DFT results

the reaction Al(C2H5)3Cl* → Al(C2H5)2Cl* + C2H5* on Al/Cu-terminated η2-CuAl(001) (axes b < c < a) was studied in harmonic transition-state theory on RPBE//rev-vdW-DF2, where its log10 of the forward rate coefficient in s⁻¹ at 200 °C equals 6.1, its log10 of the forward rate coefficient in s⁻¹ at 300 °C equals 7.1, its log10 of the forward rate coefficient in s⁻¹ at 400 °C equals 7.9 and its log10 of the reverse rate constant in s⁻¹ at 300 °C, per site at unit coverages equals 0.8.
a PtSSe (Se-Pt-S from the bottom) on PtS2 bilayer sliding from AbC AbC to AbC BcA stacking (site order bottom to top, uppercase = anion, coherently strained layers) was studied in DFT-LDA (remark: not checked against measurements), where its lattice parameter equals 3.555 Å, its change in the vacuum-to-vacuum electric potential difference, top minus bottom equals -95.2 mV, its half the magnitude of the change in 2D out-of-plane polarization on switching equals 0.421 pC/m, its interlayer slip barrier from AbC AbC stacking equals 73.86 meV per unit cell, its sliding energy barrier per unit area, starting from AbC AbC stacking equals 6.747 meV/Å² and its interlayer sliding barrier out of the AbC BcA stacking equals 8.10 meV per unit cell.